Simulation summary

BiAsO4 (space group P21/c) | r2SCAN | formation energy -1.42 eV per atom; vs observed: BiAsO4 (phase not stated): formation enthalpy -795.21 kJ/mol (298.15 K)
Y5Se2 (space group C2/c) | r2SCAN | surface energy of the lowest termination of the easiest face 0.69 J/m² | work function of the lowest termination of the easiest face 2.78 eV
KPrTiO4 (space group P-421m) | r2SCAN | formation energy -3.24 eV per atom
orthorhombic Y₂TeS₂ (space group Immm, No. 71) | DD-r²SCANH with spin-orbit coupling | excess of the least direct gap over the band gap by DD-r2SCANH 0.33 eV
α-tin monosulfide | derived from HSE06, and from the study of doping limits (r²SCAN+rVV10, against HSE06's band edges) | span between the two doping limits 1.52 eV
tetragonal lithium nickel vanadate (LiNiVO₄) (space group P4₃22, No. 95), (111) face | r2SCAN (remark: may be polar) | surface energy 1.23 J/m²
monoclinic Ca₄Ni₃(CN)₂C (space group C2/m, No. 12), bromine in an interstitial position | r2SCAN | volume that one added Br atom takes up 53.4 Å³ | change of the cell's net moment with one Br atom added 0.00 μB
orthorhombic U₂Rh₃Ge₅ (space group Cmc2₁, No. 36) | r2SCAN | largest atomic moment 2.26 μB | magnetisation 0.01 T | size of the spin polarisation at Fermi level 23 % | lead of parallel spins over the best other order -14 meV per magnetic atom
tetragonal ordered Mg₀.₅Hg₀.₅SiAs₂ (space group I-4, No. 82), cobalt at the silicon position | the study of a defect (r²SCAN, along one configuration coordinate) | width of the defect's emission band at half its height, at 300 K 0.17 eV
Dy5Hg2Sn (space group I4/mcm) | r2SCAN | formation energy -0.60 eV per atom
cubic La₃Co₄Si₄ (space group I-43m, No. 217) | r2SCAN | bulk modulus 104 GPa
monoclinic BiSnSe₂Br (space group C2/m, No. 12), (203) face | r²SCAN+rVV10 | surface energy 0.26 J/m²
monoclinic Sn₃WO₆ (space group C2/c, No. 15) | r²SCAN+rVV10 | formation energy -1.63 eV per atom
monoclinic Bi₂W₃O₁₀(TeO₃)₂ (space group C2/c, No. 15) | r2SCAN | density 7.68 g/cm³ | energy above competing phases -7 meV/atom | cohesive energy 5.23 eV/atom
wurtzite zinc oxide | DD-r²SCANH with spin-orbit coupling | excess of the least direct gap over the band gap by DD-r2SCANH 0.00 eV
rhombohedral YBi₃O₆ (space group R-3, No. 148) | r²SCAN+rVV10 | calculated band gap 2.67 eV